Calculated properties

La2Mg4PtAu in Amm2 by r²SCAN (remark: metallic, and in good metals electrons carry most of the heat) => bulk-to-shear modulus ratio 2.12, v_l 3.83 km s⁻¹, transverse sound velocity 2.06 km s⁻¹, average acoustic velocity 2.30 km s⁻¹, Θ_D 237 K, κ_L,min 0.53 W m-1 K-1
Li3HoSb2 in P-3m1 by HSE06 (remark: 4f levels left out) => calculated bandgap 0.1 eV